Task: estimate the RPBE on r²SCAN geometries result for Cu on the Al site (CuAl) in titanium trialuminide (I4/mmm, no. 139) (energetically preferred inequivalent site, rich-limit μ set by the bulk elements or by vacancies forming spontaneously, secondary compounds excluded) (remark: not checked against measurements).
Answer: solution energy (Ti-rich, Cu from bulk Cu) 0.14 eV and solution energy (Al-rich, Cu from bulk Cu) 0.66 eV

Q: What does optB86b-vdW on r²SCAN geometries give for a copper dopant on a boron site in hafnium diboride (P6/mmm, hexagonal) (Δμ_i ≤ 0 and vacancy E_f ≥ 0 as the only bounds on the rich limits, no limits from other compounds) (remark: not checked against measurements; may not be converged with the cell's size)?
A: The solution energy (Hf-rich, Cu from bulk Cu) is 0.95 eV and the solution energy (B-rich, Cu from bulk Cu) is 2.51 eV.

Q: What does DFT (r2SCAN) give for F trapped at a vacancy in Ru (P63/mmc) (F next to 3 Ru, including the vacancy's formation, F taken from F2 gas) (remark: not checked against measurements)?
A: The solution energy (without zero-point energy) is 1.67 eV and the solution energy (with zero-point energy) is 1.69 eV.

Q: What does DFT (r2SCAN) give for B trapped at a vacancy of Al in rhodium aluminide (Pm-3m, no. 221) (B coordination: 4 Rh + 1 Al, vacancy E_f included, reference states: α-B (rhombohedral) and pure Al) (remark: not checked against measurements)?
A: The solution energy (without zero-point energy) is 3.25 eV.